r²SCAN gives an O vacancy near the a-Al2O3/ZnO(11-20) interface (0.5 Å into ZnO from interface no. 1, site having 1 Al and 3 Zn atoms as bonding partners) (remark: one site in one model; a metastable level in HSE06; the same calculation in HSE06 missed its lab check) an energy of the +1/0 transition level relative to the valence-band edge of ZnO of 0.94 eV.